formula	space group	case	theory	density of states within about 0.4 eV of the Fermi energy [states/eV per atom]
Pd6SnTe2	No. 8	Ga_{Sn} defect, 1 out of 4	N12	0.446
Mo3N7TaW3	No. 8	v_{W}^{0} defect (site 1 of 3), supercell of 42 atoms	r²SCAN+D3(BJ)-ATM	0.389